Computed values

HSE06 on r2SCAN geometries predicts that rutile-phase GeO<sub>2</sub> (space group P42/mnm) with 3.12% of the O atoms replaced by Cl (2.2×10²¹ cm⁻³) (periodic charge-neutral doping, pristine r2SCAN lattice constants, SOC not included) (remark: this method missed its lab check) has an E<sub>F</sub> − E<sub>V</sub> of 5.062 eV, an absorption-edge blueshift of 1.645 eV, an optical m* for n-type carriers of 0.554 m0 and a bare free-carrier plasmon energy of 2.36 eV. r²SCAN gives wurtzite CdSe (P6₃mc) containing 1.1×10²¹ cm⁻³ of Ga on the Cd site (6.25% substitution) (neutral dopants in a periodic supercell, lattice constants fixed at the undoped r2SCAN+rVV10 values, without SOC) (remark: the same calculation in HSE06 missed its lab check; the Fermi level is uncertain) an E<sub>F</sub> − E<sub>V</sub> of 2.282 eV and an absorption-edge blueshift of 1.217 eV. TASK on r2SCAN geometries predicts that Si-doped GaAlAs<sub>2</sub> (P-4m2, 6.25% of Al sites substituted, 6.8×10²⁰ cm⁻³) (ordered-alloy model without spin-orbit coupling, periodic arrangement of neutral dopant atoms, undoped bulk r2SCAN cell dimensions) (remark: the same calculation in HSE06 missed its lab check; the sampled k-points may miss some valleys) has an E<sub>F</sub> − E<sub>V</sub> of 2.409 eV, an optical m* for n-type carriers of 0.359 m0 and a bare free-carrier plasmon energy of 1.62 eV. TASK on r2SCAN geometries predicts that F-43m GaP containing 7.7×10²⁰ cm⁻³ of Sn_Ga defects (3.12% of Ga sites) (periodic charge-neutral doping, pristine r2SCAN lattice constants, SOC not included) (remark: the same calculation in HSE06 missed its lab check; the sampled k-points may miss some valleys) has an E<sub>F</sub> − E<sub>V</sub> of 2.501 eV, an optical m* for n-type carriers of 0.452 m0 and a bare free-carrier plasmon energy of 1.53 eV. HSE06 on r2SCAN geometries predicts that MgZnO<sub>2</sub> (Pmc21) with Zr replacing 6.25% of the Mg atoms, i.e. 1.3×10²¹ Zr atoms per cm³ (ordered-alloy model without spin-orbit coupling, periodic arrangement of neutral dopant atoms, undoped bulk r2SCAN cell dimensions) (remark: this method missed its lab check) has an E<sub>F</sub> − E<sub>V</sub> of 5.194 eV, an absorption-edge blueshift of 1.379 eV, an optical m* for n-type carriers of 0.560 m0 and a bare free-carrier plasmon energy of 2.55 eV. HSE06 on r2SCAN geometries predicts that cubic SrTiO<sub>3</sub> (Pm-3m) with F at 4.17% of the O positions and a dopant density of 2.1 × 10²¹ /cm³ (periodic charge-neutral doping, pristine r2SCAN lattice constants, SOC not included) (remark: this method missed its lab check; forms that distort the whole host were lower) has an E<sub>F</sub> − E<sub>V</sub> of 3.708 eV, an optical m* for n-type carriers of 0.779 m0 and a bare free-carrier plasmon energy of 1.93 eV. LAK on r2SCAN geometries predicts that cubic SrTiO<sub>3</sub> (Pm-3m) with Cl at 4.17% of the O positions and a dopant density of 2.1 × 10²¹ /cm³ (periodic charge-neutral doping, pristine r2SCAN lattice constants, SOC not included) (remark: the same calculation in HSE06 missed its lab check; forms that distort the whole host were lower; the Fermi level is uncertain) has an E<sub>F</sub> − E<sub>V</sub> of 2.811 eV. TASK on r2SCAN geometries gives cubic SrTiO<sub>3</sub> (Pm-3m) with La at 6.25% of the Sr positions and a dopant density of 1.0 × 10²¹ /cm³ (periodic charge-neutral doping, pristine r2SCAN lattice constants, SOC not included) (remark: the same calculation in HSE06 missed its lab check; forms that distort the whole host were lower) an E<sub>F</sub> − E<sub>V</sub> of 2.975 eV, an optical m* for n-type carriers of 0.773 m0 and a bare free-carrier plasmon energy of 1.37 eV.